{"compound": "CsCu2TcI8", "space_group": "C2/m", "method": "r2SCAN+U+rVV10", "modulus of the copper nuclear quadrupole coupling e²Qq/h [MHz]": 7.09, "highest Cu NQR frequency [MHz]": 3.56, "EFG Vzz (Tc) [×10²¹ V/m²]": -2.72, "quadrupole asymmetry parameter for technetium": 0.86, "modulus of the technetium nuclear quadrupole coupling e²Qq/h [MHz]": 8.48, "highest Tc NQR frequency [MHz]": 1.33}
{"compound": "KLiCuBr3", "space_group": "C2/m, no. 12", "method": "r2SCAN+rVV10 shifted to the HSE06 gap", "refractive index along the b axis at 589 nm": 1.75, "refractive index at 589 nm in a direction 11° from the a axis": 1.77, "refractive index at 589 nm at 30° to the c axis": 1.79}
{"compound": "AgMgInF6", "space_group": "P4_2nm, no. 102", "method": "GW (G0W0 from r2SCAN)", "calculated band gap [eV]": 5.29}
{"compound": "Ti4CuZn", "space_group": "P4/mmm, no. 123", "method": "r²SCAN", "Ti 3d partial density of states at the Fermi level per eV per Ti atom": 0.82, "Cu 3d partial density of states at the Fermi level per eV per Cu atom": 0.10, "Zn 3d partial density of states at the Fermi level per eV per Zn atom": 0.016}
{"compound": "PbIn4S7", "space_group": "Pmn2_1, no. 31", "method": "r2SCAN+rVV10", "EFG Vzz (Pb) [×10²¹ V/m²]": -20.6, "quadrupole asymmetry parameter for lead": 0.57}
{"compound": "Rb2BO2(OH)", "space_group": "Pnma, no. 62", "method": "r2SCAN shifted to the HSE06 gap", "n(0)": 1.55, "ε_inf": 2.39, "index of refraction at 589 nm": 1.56, "double refraction at long wavelengths": 0.047, "refractive-index anisotropy at 589 nm": 0.049, "νd": 63}
{"compound": "C13H9CoN5O5", "space_group": "C2/c, no. 15", "method": "r2SCAN+rVV10", "V/N [Å³/atom]": 9.4}
{"compound": "C4H11BBrF4N", "space_group": "P2_1/m, no. 11", "method": "r2SCAN+rVV10", "mh* along b [mₑ]": 1.2}